DFT results

Task: estimate the r2SCAN+rVV10 with HSE06 band edges result for Fm-3m Co2MnGe(111) on R-3m Ge4As2Te7(0001) (remark: this method failed a lab check: a barrier's change between two metals on one substrate).
Answer: Schottky barrier Φn -0.09 eV

Q: What does r2SCAN + SOC give for conduction electrons in monoclinic BaAgBiTe₃ (space group P2₁/m) (remark: The undoped crystal's own electrons and holes change the coefficient by 10 μV/K or more up to 10¹⁹ per cm³ at 600 K and up to 10²⁰ at 900 K, and the second set's often at heavier doping and lower temperature too. Those values hang on the gap, and on giving electrons and holes the same relaxation time. r2SCAN usually makes a gap too narrow. HSE06 gives these bands a gap of 0.54 eV)?
A: The Seebeck coefficient S at T = 600 K and doping concentration 1e+21 cm⁻³ is -21 uV/K.

Q: What does DFT-r2SCAN give for Sr2Pt3AuAs4 (space group P-4m2)?
A: The Sr-site field-gradient asymmetry parameter is 0.04, the electric field gradient Vzz at Au is -2.87 ×10²¹ V/m² and the Au-site field-gradient asymmetry parameter is 0.00.

Task: estimate the r2SCAN+rVV10 result for K2HgPo2 (space group Ibam).
Answer: electric field gradient Vzz at Hg -1.87 ×10²¹ V/m² and Hg-site field-gradient asymmetry parameter 0.91